DFT results

CsPdO6I [P312] by mTASK -> calculated direct band gap 2.468 eV
HfZrTaSi6 [P2] by r²SCAN+SOC -> near-Fermi-level density of states (DOS, window half-width ≈ 0.4 eV) 0.260 states/eV per atom
NbCoNiAl(110) surface [F-43m], 10.4 Å film by PET-OMat-S (machine-learned potential) -> γ_surf 1.9 J/m^2
Ti3Co5 [Cmmm], Sc substituting for Ti (10-fold site), 1 in 12 by PET-OMat-S (machine-learned potential) -> substitutional energy 0.5 eV
HfTa₂N(100) surface [P4/nmm], 8.1 Å film by r2SCAN -> γ_surf 2.6 J/m^2
BaSrZn₂ [P4/mmm], Hᵢ[0], 32-atom cell by PBEsol -> near-Fermi-level density of states (DOS, window half-width ≈ 0.4 eV) 0.700 states/eV per atom
ilmenite-type zinc metatitanate(10-11) surface, 4.2 Å film by PBEsol -> CBM depth below vacuum 3.4 eV
TaNbSi(110) surface [Fmmm], 8.8 Å film by HISS+SOC (remark: doubtful: it includes the strain energy of another functional's geometry) -> γ_surf 2.8 J/m^2
Mn2FeB2 [P4/mbm], neutral B vacancy, 40-atom cell, from the pure elements by PET-OMat-S (machine-learned potential) -> E_form 1.6 eV
LiCu₂TaSe₃S [Cm] by PBEsol -> bulk modulus B0 23 GPa
CuSbSe [Pmn21], (100) surface, 5.7 Å film by vdW-DF-cx -> calculated band gap Eg 0.0 eV
KSnH [P-1], As_Sn, 1 in 12 by r2SCAN -> substitutional energy 0.3 eV
MnFe [P-6m2], Mo substituting for Fe, 1 in 18 by r²SCAN+rVV10 -> near-Fermi-level density of states (DOS, window half-width ≈ 0.4 eV) 1.147 states/eV per atom
Rb2CuBr3 [Pnma], S substituting for Br (site 1 of 3), 1 in 24 by HSE06 -> calculated largest energy gap near the Fermi level 2.135 eV, calculated highest occupied to lowest unoccupied eigenvalue gap 1.423 eV, total spin moment per cell 1 μ_B, maximum site-projected spin moment 0.338 μ_B
MgSn3Zn2O6 [Cm], neutral Zn vacancy (site 2 of 2), 24-atom cell, from the pure elements by r²SCAN+D3(BJ)-ATM -> E_form 4.5 eV
CZSiS (Cu₂ZnSiS₄) [Pmn2₁], Sb_Si, 1 in 4 by r²SCAN+D3(BJ)-ATM -> substitutional energy 2.7 eV
NbRhCuIn(110) surface [F-43m], 6.7 Å film by r2SCAN -> average nearest-neighbor distance ⟨dNN⟩ 2.633 angstrom, slab thickness d between the centres of the outermost atoms 4.931 angstrom, minimum interatomic distance 2.568 angstrom
LaTaN2O [Fmmm] by r2SCAN -> unit-cell edge length a 7.916 angstrom, unit-cell parameter b 8.032 angstrom, c-axis length 8.274 angstrom, mass per unit volume 9.190 g/cm3, average nearest-neighbor distance ⟨dNN⟩ 2.148 angstrom, mean separation ⟨d⟩ between lanthanum and its 8 closest neighbors 2.689 angstrom
BaYB₁₂ [P4/mmm] by r2SCAN -> unit-cell edge length a 4.171 angstrom, c-axis length 8.352 angstrom
SrGaAlS₄ [P4/nbm] by HSE12s+SOC -> calculated direct band gap 4.140 eV
Co₅Sn₇ [I4mm] by PBEsol -> near-Fermi-level density of states (DOS, window half-width ≈ 0.4 eV) 0.627 states/eV per atom
BaNiO₂(100) surface [Cmcm], 11.3 Å film by r²SCAN+rVV10 -> γ_surf 1.4 J/m^2
Fe6SiGe2 [P31m], neutral Fe vacancy (13-fold site), 27-atom cell, from the pure elements by r2SCAN -> E_form 0.9 eV
CaCu4Zn4 [I4/m] by PBEsol+D3(BJ) -> near-Fermi-level density of states (DOS, window half-width ≈ 0.2 eV) 0.370 states/eV per atom